First-principles data

At the DFT-PBEsol level, AlGaInP₃ (No. 8) (-0.8% equibiaxial strain in (100)) shows a directional harmonic mean hole mass ⟨1/mh*⟩⁻¹ of 0.258 m_e, a ΔE vs. the undeformed cell of 1.461 meV per atom and a direction-averaged in-plane stress σip (positive for tension) of -1.292 GPa. At the PBE+D3(BJ) level, ordered W₀.₅Mo₀.₅S₂ (No. 160) (ε = +3% along [1-100], all other strain components zero) shows a directional harmonic mean hole mass ⟨1/mh*⟩⁻¹ of 0.622 m_e, a ΔE vs. the undeformed cell of 10.78 meV per atom and a uniaxial normal stress (compression negative) of 6.662 GPa.